First-principles data

When monoclinic Sr2ScNbO6 in C2/m, No. 12 is calculated with SCAN0, the calculated direct band gap is 5.708 eV. When AgIO3 (Pca21) is measured, the band gap is 3.4 eV (approximate value). When rhombohedral silver(I) iodate in R3m, No. 160 is calculated with r2SCAN, the calculated direct band gap is 2.652 eV. We ran PBEsol0 on rhombohedral ordered In0.6Al0.4P0.4As0.6 in R3m, No. 160 and found that its calculated direct band gap is 2.121 eV. When tetragonal Ba2SeH2 in I4/mmm, No. 139 (+1% biaxial strain in (100), no Poisson relaxation) is calculated with HSE06, the calculated direct band gap is 2.905 eV, the ΔE vs. the undeformed cell is 1.366 meV per atom and the avg. in-plane stress (+ = tension) is 0.877 GPa.